Computed values

Task: estimate the r²SCAN+rVV10 result for In<sub>2</sub>BiSb [I-42d, no. 122].
Answer: vibrational Helmholtz free energy at 50 K 17 meV atom⁻¹, vibrational Helmholtz free energy at 100 K 9 meV atom⁻¹, vibrational Helmholtz free energy at 200 K -23 meV atom⁻¹, vibrational Helmholtz free energy at 298 K -66 meV atom⁻¹, vibrational Helmholtz free energy at 600 K -243 meV atom⁻¹ and vibrational Helmholtz free energy at 1000 K -538 meV atom⁻¹

Q: What does r²SCAN+U give for FeAuF6 [R-3]?
A: The vibrational Helmholtz free energy at 50 K is 49 meV atom⁻¹, the vibrational Helmholtz free energy at 100 K is 46 meV atom⁻¹, the vibrational Helmholtz free energy at 200 K is 33 meV atom⁻¹, the vibrational Helmholtz free energy at 298 K is 11 meV atom⁻¹, the vibrational Helmholtz free energy at 600 K is -96 meV atom⁻¹ and the vibrational Helmholtz free energy at 1000 K is -296 meV atom⁻¹.